Computed values

According to r2SCAN on r2SCAN+rVV10 geometries, a surface Ti atom (bonded to 10 Si; 2.2 Å below the surface's top heavy atom; one of 4 alike) of bare TiSi₂ (001) substrate (C54 phase) (remark: the thin slab distorts; the surface is metastable, as it has a lower form) has a Bader effective charge of titanium in the ground state of 1.21 e and a Bader charge on Ti in the core-hole state, including the charge of the hole of 0.81 e.
According to r2SCAN on r2SCAN+rVV10 geometries, a surface Ti atom (bonded to 5 N, and to O of the adsorbate; 0.1 Å below the adsorbate-free surface's top heavy atom) beside intact adsorbed iPrOH on bare TiN(100) (coverage 0.86 per nm²) has a Bader effective charge of titanium in the ground state of 1.87 e and a Bader charge on Ti in the core-hole state, including the charge of the hole of 1.49 e.